compound  symmetry  theory  result
In₂SnGeBr₆  P4mm, no. 99  r2SCAN+rVV10  electron density of states mass 0.63 m_e; effective density of conduction states at 300 K 1.3e+19 per cm³; distance to the next conduction band 0.00 eV; hole mass 0.12 m_e; hole density of states mass 0.11 m_e; effective density of valence states at 300 K 9.2e+17 per cm³
Sr3Ag2Sn7  P2/m  DFT (r2SCAN)  interband ε2 (0.5 eV) 102; interband ε2 (0.75 eV) 78; interband ε2 (1 eV) 42; interband ε2 (1.25 eV) 30; interband ε2 (1.5 eV) 22; interband ε2 (2 eV) 16